PBEsol (partly with r²SCAN force constants) + T-matrix and Boltzmann transport run on 4H-SiC (space group P63mc), Y on C's site, 4H polytype, quasi-cubic (k) C site, charge +3, Y relaxed off the site, like an interstitial beside a vacancy, no free-carrier scattering, 1e20 defects/cm³, averaged over directions (remark: the same calculation in r2SCAN missed its lab check on dopants that give free carriers; the defect's scattering is probably a little low; from a small supercell, whose images affect the defect strongly; sensitive to a small gap between the defect's levels) finished: reduction in lattice thermal conductivity at 300 K = 73 %, increase in thermal resistivity at 300 K = 6.5 m K/kW